1. wurtzite GaN (space group P63mc), Al on Ga's site next to Li on Ga's site: DFT-HSE06 net spin moment (charge 0) 2 μB, net spin moment (charge -1) 1 μB, net spin moment (charge -2) 0 μB
2. α-quartz silica, (Zr<sub>Si</sub>–Cu<sub>i</sub>) defect complex: DFT-HSE06 net spin moment (charge +2) 1 μB, net spin moment (charge +1) 0 μB
3. o-hafnium oxide (space group Pca2<sub>1</sub>), (Sr<sub>Hf</sub>–H<sub>i</sub>) defect complex: DFT-HSE06 net spin moment (charge -1) 0 μB, net spin moment (charge -3) 0 μB
4. β-gallium oxide (space group C2/m), (C<sub>O</sub>–C<sub>O</sub>) defect complex: DFT-HSE06 (remark: C_O–C_O(+4) may not be converged; the host may rearrange around C_O–C_O(+4)) net spin moment (charge +4) 0 μB
5. HfZrO4 (space group Pc), Ga on Hf's site next to Si on Hf's site, an ordered alloy: DFT-HSE06 (remark: the host may rearrange around Ga_Hf–Si_Hf(+2); another spin is within 0.1 eV) net spin moment (charge +2) 3 μB
6. 4H-silicon carbide, (V<sub>C</sub>–V<sub>Si</sub>) defect complex: DFT-HSE06 (remark: another spin is within 0.1 eV) net spin moment (charge +1) 1 μB, net spin moment (charge 0) 2 μB
7. silicon (Si), (C<sub>Si</sub>–Fe<sub>i</sub>) defect complex: DFT-HSE06 net spin moment (charge +1) 3 μB, net spin moment (charge 0) 2 μB
8. α-alumina, (C<sub>Al</sub>–Ca<sub>Al</sub>) defect complex: DFT-HSE06 (remark: C_Al–Ca_Al(-6) can rearrange into a lower defect; C_Al–Ca_Al(-6) has rearranged away from the named sites; the host may rearrange around C_Al–Ca_Al(-6); C_Al–Ca_Al(-6) may not be converged) net spin moment (charge -6) 0 μB
9. bixbyite indium oxide (space group Ia-3), (Mo<sub>In</sub>–H<sub>i</sub>) defect complex: DFT-HSE06 net spin moment (charge +4) 0 μB, net spin moment (charge +3) 1 μB, net spin moment (charge +2) 2 μB